amorphous-phase InGaZnO4, O atom (bonded to 1 In, 1 Ga and 1 Zn; 3.39 Å from the defect) at interstitial H (charge -1; as H on metal; nearest metals Ga at 1.6 Å, Zn at 1.8 Å, Zn at 2.9 Å, Ga at 3.1 Å and Zn at 3.5 Å) by r2SCAN meta-GGA (remark: such values missed their lab check; a learned potential made the glass; usually not the lowest form at this charge; includes a lasting rearrangement of the glass) => C_Q (e²qQ/h) of ¹⁷O 5.82 MHz, asymmetry parameter of the nuclear quadrupole interaction 0.30